First-principles data

r2SCAN gives a neutral Te vacancy (V_Te) (3-fold site) in LaZrTe3 (space group C2/m) (supercell size: 30 atoms) a mean density of states in a window of roughly ±0.4 eV centred on E_F of 0.592 states/eV per atom.